Computed values

tetragonal WSi2 (I4/mmm), Ni impurity, chemical potentials bounded by the elemental phases or spontaneous vacancy formation, competing compounds not considered
functional: DFT-r2SCAN
remark: this method missed its lab check; may not be converged with the cell's size; this route is in doubt
W-rich equilibrium activation enthalpy of diffusion via V_W, with its most stable site as the zero of energy: 11.05 eV
activation energy for Si-vacancy-mediated diffusion at equilibrium under W-rich conditions, referenced to the most stable site: 2.47 eV
activation energy for W-vacancy-mediated diffusion at equilibrium under Si-rich conditions, referenced to the most stable site: 8.89 eV
Si-rich equilibrium activation enthalpy of diffusion via V_Si, with its most stable site as the zero of energy: 3.12 eV

WC (P-6m2), dissolved Na, rich limits set by the pure elements or spontaneous vacancies, ignoring other compounds
functional: DFT-r2SCAN
remark: this method missed its lab check; may not be converged with the cell's size; this route is in doubt
W-rich equilibrium activation enthalpy of diffusion via V_W, with its most stable site as the zero of energy: 9.27 eV
activation energy for W-vacancy-mediated diffusion at equilibrium under C-rich conditions, referenced to the most stable site: 8.80 eV